Calculated properties

r2SCAN ΔSCF on HSE06 geometries gives a Si atom (bonded to 1 H at 1.47 Å and 3 O at 1.60 to 1.64 Å; bonded to the added H; 1.3 Å into the amorphous SiO2 from the interface) at an O vacancy with added 2 H (charge 0; 0.6 Å into the amorphous HfO2 from the interface) in a stack of HfO2 on SiO2 (both amorphous) (remark: atoms' shifts narrowly missed their lab check; one small model of the interface; includes a wider rearrangement of the stack; the frozen core made Si's shifts 12% too large in test molecules) a Si 2p CLS vs. the same atom with the defect absent of 0.08 eV.